Computed values

Compound; Symmetry; System; Functional; Remark; Result
hexagonal SiTaV; #189; neutral antisite vanadium on the Ta sublattice, 27 atoms/cell; DFT-r2SCAN; doubtful; "density of states within about 0.4 eV of the Fermi energy 0.431 states/eV per atom; near-EF spin polarization -22.91 %; net spin magnetization integrated over the cell 11.13 μ_B; maximum site-projected spin moment 1.323 μ_B"
tetragonal Au₂InZr₃; #123; Ti_Zr (next to 4 Au, 4 In and 4 Zr), substituted fraction x = 1/12; DFT-r2SCAN; -; density of states within about 0.4 eV of the Fermi energy 0.885 states/eV per atom
L12 Pt3In; Pm-3m; Pb substituting for In, 25% Pb; DFT-r2SCAN; -; density of states within about 0.4 eV of the Fermi energy 0.602 states/eV per atom
tetragonal Ga₃Ni₂Ru; #123; Au_Ni, substituted fraction x = 1/8; DFT-r2SCAN; -; density of states within about 0.4 eV of the Fermi energy 0.393 states/eV per atom